Simulation summary

α-quartz silicon(IV) oxide, Sn–F complex (Sn_Si–F_O), net spin 1 μB at charge 0 and 0 μB at charge -1, in a metastable form at charge -1 by HSE06 (remark: it has rearranged away from the named sites; such values missed their lab check) → full width at half maximum of the emission band at 0 K for electron capture at charge 0 0.54 eV, spectral width of the emission at T = 0 K (h⁺ capture, initial q = -1) 0.55 eV
single N2 molecule on free-standing 1H-MoS2 monolayer with a nearest top-bottom pair of S vacancies, in its physisorption well by r2SCAN+rVV10 (remark: the molecule can also react with the sheet) → perpendicular distance d of the centre of mass from the sheet's central plane 4.17 Å, radial distance of the mass center from the surface normal through the defect center 0.38 Å, tilt of the molecule's axis away from the membrane normal 58 °, QTAIM charge of the molecule -0.02 e, min. r(N_mol···Mo_sheet) 4.18 Å, min. r(N_mol···S_sheet) 3.74 Å
amorphous In-Zn oxide (In:Zn = 5:1), O atom (bonded to 4 In at 2.09 to 2.42 Å), defect-free, quenched sample 4 by r2SCAN with semicore states (remark: such values missed their lab check; a learned potential made the glass; the sign means little, as η is near 1) → NQCC C_Q for ¹⁷O 2.80 MHz
the reaction SiH2I2* → SiH2I* + I* on Si-terminated IrSi(011) (axes b < a < c) precovered with 8.9 Cl per nm², 1.57 nm² cell by r2SCAN+rVV10//rev-vdW-DF2 (remark: the same calculation in rev-vdW-DF2 missed its lab check on clean surfaces' barriers; DFT didn't follow the whole path) → reverse activation energy relative to the separately adsorbed products 2.15 eV
Ge(111) surface with each top-layer Ge bonded to one H, after 2.4 O/nm² are adsorbed, 1.25 nm² cell by r2SCAN+rVV10 (remark: from a provisional projection) → mean Ge–O ICOHP for added O bonded to 1 Ge and 1 H -6.93 eV, ICOBI O–Ge bond order averaged over added O with 1 Ge and 1 H neighbors 0.80, O–H ICOHP averaged over added O coordinated to 1 Ge and 1 H -9.13 eV, ⟨ICOBI⟩_O–H bond order for added O with 1 Ge and 1 H neighbours 0.81
alpha-quartz GeO2 in P3121, Y on Ge's site, charge +2, spin 3/2, about C1 symmetry, nucleus: Y with 7 O at 1.98 to 2.81 Å, part of the defect, 3.3 Å from the atom with the most spin by r2SCAN on HSE06 geometries (remark: a lower, rearranged state exists; a state with opposed spins is lower; the ground state is unsure) → spin-up minus spin-down electron count in the atom's Voronoi cell -0.018 electrons
ordered AlSb0.75As0.25 in P-43m, #215, Al-site Ru, an ordered alloy, with the pure elements as reservoirs by rev-vdW-DF2 with HSE06 band edges (remark: not checked against measurements) → E_form (E_F at midgap) 2.50 eV, lowest-formation-energy charge state at midgap 0.00 e
monoclinic HfO2 in P21/c, In on Hf's site next to interstitial Cu, charge -1, spin 1/2, about C1 symmetry, nucleus: Hf with 7 O at 2.07 to 2.28 Å and 1 Cu at 2.69 Å, 2.69 Å from the atom with the most spin by HSE06 (remark: hardly checked against measurements for such a metal; this charge is never the stable one; the orbital term is left out, and may be large; the isotropic part lacks core polarization) → Hf-177 isotropic HFCC -0.35 MHz, ¹⁷⁷Hf anisotropic hyperfine parameter b (A∥ = a + 2b) 3.48 MHz
H-terminated Si(111) (one H per surface Si) after addition of 2.6 HF per nm², recoil ejection of Si2HF3 from the surface, kick along the outward normal to the group Si2HF3 as a whole, which has 2 Si-Si bonds to the surface and whose Si lies 2.96 Å below the highest atom, 1.15 nm² cell at 0 K by r2SCAN → pre-kick average length of its Si-Si surface bonds 2.33 Å, Si-Si bond length within the group (before the kick) 2.32 Å, Si-H bond length within the group before the kick 1.47 Å, mean internal Si-F bond length of the group before the kick 1.59 Å, initial net Bader charge of the group -0.18 e
a Si dangling bond (backed by one Ge, one O and one Si) with added SH near the interface of HfO2/SiO2 on Si0.5Ge0.5(001) strained to Si, 0.6 Å into the Si0.5Ge0.5 from interface 1, the upper (001) face of Si0.5Ge0.5 against SiO2 by r2SCAN (remark: one site in one model; this method missed its lab check) → r(S-H) at charge 0 1.344 Å, harmonic S–H stretching wavenumber in charge state 0 2648 cm^-1, anharmonic S–H stretch-mode frequency at charge state 0 2542 cm^-1, harmonic S-D bond-stretching wavenumber, charge state q = 0 1901 cm^-1, anharmonic S-D stretch wavenumber at charge state 0 1847 cm^-1
a single Ni adatom at a close-packed step of Cu(100) by PBEsol → energy at the lower step edge relative to the terrace -0.531 eV
Si dangling bond with three N back-bonds where Sb replaces the Si, near the Si3N4/Al0.25Ga0.75N interface on the polar faces, 5.1 Å into the amorphous Si3N4 from interface 2, the N face, (000-1), of Al0.25Ga0.75N against Si3N4 by HISS (remark: one site in one model; its depth differs with its charge; not checked against measurements) → passivation reaction energy (negative if exothermic) exchanging atoms with rhombohedral Sb and Si (Fermi level at mid-gap of Al0.25Ga0.75N) 1.84 eV
otherwise bare Si0.5Ge0.5(001)-2×1 surface, biaxially strained by −2.0% to match the in-plane lattice of Si, reaction SnH2* → SnH* + H* (decomposition of an adsorbed fragment; the group's H moves to a surface Si atom that is two bonds from its site) bridging the two atoms of one dimer (Si and Si), 2.36 nm² cell by transition-state theory on rev-vdW-DF2//r2SCAN+rVV10 (remark: r2SCAN+rVV10 missed its lab check on barriers; may be too high, as neighbouring dimers tilt alike at a saddle; may include a dimer's change of tilt; one random arrangement of the alloy) → log k (base 10, s⁻¹), 400 °C 10.8, log k (base 10, s⁻¹), 600 °C 11.2, log k (base 10, s⁻¹), 800 °C 11.5, log k (base 10, s⁻¹), 1000 °C 11.7
gaseous GaH2Cl, name: chlorodihydridogallium by binary-encounter-Bethe (BEB) theory on G0W0 levels//ωB97X-D3(BJ) (remark: not checked against measurements) → total ionization cross section at an incident electron energy of 12 eV 0.0998 Å², total ionization cross section at an incident electron energy of 15 eV 1.17 Å², total ionization cross section at an incident electron energy of 20 eV 3.01 Å², total ionization cross section at an incident electron energy of 30 eV 5.30 Å², total ionization cross section at an incident electron energy of 50 eV 7.01 Å², total ionization cross section at an incident electron energy of 70 eV 7.29 Å²
TiCl4* + SiCl3* → TiCl3* + SiCl4* on Si/Ti-terminated C54-phase TiSi2(131), indexed in the a < b < c setting by harmonic transition-state theory on optB88-vdW//rev-vdW-DF2 (remark: the same calculation in rev-vdW-DF2 missed its lab check on barriers; further bonds break past the saddle) → 200 °C forward rate constant per site at unit coverages, log10(k/s⁻¹) -2.1, 300 °C forward rate constant per site at unit coverages, log10(k/s⁻¹) 0.5, 400 °C forward rate constant per site at unit coverages, log10(k/s⁻¹) 2.3, log10 of the backward rate constant in site⁻¹ s⁻¹ at 300 °C and unit coverages 12.1
non-crystalline Ga-Zn oxide of metal composition Ga:Zn = 2:1, Zn atom (bonded to 4 O; 3.92 Å from the defect) at interstitial H (charge -1; as a hydroxyl; nearest metals Zn at 2.3 Å, Ga at 2.5 Å, Ga at 3.1 Å, Zn at 3.4 Å and Ga at 3.4 Å) by LAK on r2SCAN geometries (remark: such values missed their lab check; a learned potential made the glass; metals trap two of the electrons) → ⁶⁷Zn quadrupole coupling constant (C_Q) 11.9 MHz
TaCl5 adsorbate on Al-terminated Al3Ta(110) bearing 4.3 I atoms nm⁻², 1.4 nm² cell by rev-vdW-DF2 → closest Cl(ads)–Al(surf) contact 2.39 Å, longest Ta-Cl bond length in the adsorbate 2.52 Å
diffusion of the interstitial C in bulk NiAl by r2SCAN (remark: this method missed its lab check) → diffusion barrier 0.43 eV
Ba5Ti4O13 (Ruddlesden-Popper), stress-free by HSE06 on r2SCAN+rVV10 geometries (remark: not checked against measurements) → E − E(4 perovskite BaTiO3 + 1 rock-salt BaO) -401.4 meV per formula unit
silicon impurity at a Σ13 (510)/[001] symmetric tilt grain boundary in face-centered cubic aluminum, substituting for Al, 2.46 solute atoms per nm² by PBEsol + Landauer transport (remark: the same calculation in r2SCAN missed its lab check on pure metals' clean boundaries; may not be converged) → solute contribution to the specific grain boundary resistance -0.019 fΩ m², Sharvin-corrected specific resistance 0.248 fΩ m², 1 − T̄ (T̄ = mean electron transmission probability) 27.6 %, conductance per area from the Landauer formula 1.109 ×10¹⁵ S/m²
cleavage of the Si–Si bond in the Si cluster model Si(OH)3-SiH2SiH3 by aqueous OH⁻, 3 further explicit waters, etchant at 1 mol/L, associative path by ωB97M-V/SMD//B3LYP-D4 (remark: this method missed its lab check; the change with temperature is unreliable) → ΔG‡ at 80 °C (maximum rise in G from the reactants or any prior minimum) 47.6 kJ mol⁻¹, decadic logarithm of the Eyring–Polanyi rate per bond in s⁻¹ at 80 °C with etchant at 1 mol dm⁻³ 5.8
amorphous In-Ga-Zn oxide (In:Ga:Zn = 4:1:1), O atom (neighbours Zn at 1.98 Å (which has 4 O), In at 2.05 Å (6 O), In at 2.13 Å (5 O)), defect-free, quenched sample 5, 1 eV broadening, energy scale calibrated to ZnO's measured peak by r2SCAN with half a core hole (remark: such values missed their lab check; a learned potential made the glass) → O K-edge onset energy (σ = 0.25 Mb) 531.19 eV, normalized first moment of the O K-edge XAS spectrum over 528–548 eV 538.49 eV, E_peak (O K-edge XAS, peak 1 of 3) 532.9 eV, O K-edge NEXAFS peak energy (2nd peak out of 3) 538.6 eV, O K-edge XANES peak position (peak 3 of 3) 541.9 eV
Ru atom inserted into amorphous La2O3, charge +4, Fermi level at mid-gap, mean over cells' lowest sites by PBEsol on r2SCAN geometries (remark: not checked against measurements; a learned potential made the glass; the glass settled further in some cells; this method may prefer other sites) → heat of solution relative to bulk Ru 2.41 eV
monoclinic gallium sesquioxide, Fe–Al complex (Fe_Ga–Al_Ga), charge +1, spin 2, on the Ga site with 6 O at a mean 2.00 Å and the Ga site with 6 O at a mean 2.00 Å, about C1 symmetry, nucleus: O with 2 Ga at 1.87 to 1.99 Å, 1 Al at 1.97 Å and 1 Fe at 2.18 Å, 2.18 Å from the atom with the most spin by HSE06 (remark: the ground state is unsure) → integrated p spin density inside the atomic PAW sphere 0.073 electrons
V2N in P-31m, Os on N's site, the lowest of the inequivalent sites by RPBE on r2SCAN geometries (remark: not checked against measurements) → dissolution energy of Os with bulk Os and N2 as reference states 6.30 eV
amorphous Ga-Zn oxide (Ga:Zn = 1:5), mean spectrum of 8 random O atoms, defect-free, quenched sample 2, 1 eV broadening, energy scale calibrated to ZnO's measured peak by LAK with a full core hole on r2SCAN geometries (remark: such values missed their lab check; a learned potential made the glass) → O K-edge onset energy (σ = 0.25 Mb) 531.97 eV, normalized first moment of the O K-edge XAS spectrum over 528–548 eV 538.58 eV, E_peak (O K-edge XAS, peak 1 of 2) 535.0 eV, O K-edge NEXAFS peak energy (2nd peak out of 2) 537.1 eV
amorphous phase of In-Ga-Zn-O with 1:4:1 cation stoichiometry, O atom (neighbours Ga at 1.91 Å (which has 4 O), Ga at 1.94 Å (5 O), Ga at 2.04 Å (5 O), In at 2.51 Å (6 O); 2.64 Å from the defect) at an O vacancy holding one H (charge +1; as H on metal; the missing O was bonded to 2 Ga; nearest metals Ga at 1.8 Å, Ga at 2.4 Å, Zn at 2.7 Å, Ga at 2.9 Å and Zn at 3.0 Å) by HSE06 on r2SCAN geometries (remark: such values missed their lab check; a learned potential made the glass) → NQCC C_Q for ¹⁷O 3.98 MHz, η (EFG) 0.79
interstitial O near the interface of Al2SiO5 on GaN(0001), 0.0 Å into the amorphous Al2SiO5 from interface 2, the N face, (000-1), of GaN against Al2SiO5, bonded to 1 Al + 3 Ga at charge +2, bonded to 1 Ga + 2 Si at charge -2 by HISS (remark: one site in one model; includes a wider rearrangement of the stack; the defect moves or rebonds away from this site; its depth differs with its charge; the same calculation in HSE06 missed its lab check) → effective correlation energy U_eff at charge state +1 -2.42 eV
reaction MoCp(CO)2(NO)* → MoCp(CO)2* + NO* on Mo(321) precovered with 10.8 O per nm², 1.67 nm² cell by rev-vdW-DF2 (remark: this method missed its lab check on clean surfaces' barriers; the clean surface's value is doubtful) → change in transition-state energy from the clean surface, with both energies relative to the gas 3.32 eV
4H-carborundum, Ge–F complex (Ge_Si–F_C), in its lowest form at each charge by HSE06 (remark: not checked against measurements) → relaxation volume in charge state 0 8.4 Å^3, rate of change of formation energy with (001) in-plane biaxial tensile strain at charge 0 -92 meV/%, strain derivative of the defect formation energy for uniaxial stress along [100] (tensile strain positive), charge state 0, minimum over defect orientations -98 meV/%, maximum ∂E_form/∂ε over orientations, uniaxial tension along [100] with lateral relaxation, charge state 0 83 meV/%
non-crystalline In-Zn oxide of metal composition In:Zn = 1:2, Zn atom (bonded to 5 O at 1.89 to 2.25 Å), defect-free, quenched sample 4 by LAK on r2SCAN geometries (remark: such values missed their lab check; a learned potential made the glass) → ⁶⁷Zn quadrupole coupling constant (C_Q) -32.4 MHz
aluminium arsenide in F-43m, #216, recoiling Al atom, bonded to 4 As, 144-atom cell at 0 K, kicked along [-1 -0.72 0.65], 11° from pointing at a bonded neighbour, on a line that passes 0.5 Å from the As atom 2.4 Å ahead by r2SCAN molecular dynamics → maximum kinetic energy of any atom other than the PKA at a recoil energy of 20.6 eV 11.1 eV, maximum kinetic energy of any atom other than the PKA at a recoil energy of 22.6 eV 12.3 eV, maximum kinetic energy of any atom other than the PKA at a recoil energy of 24.8 eV 13.5 eV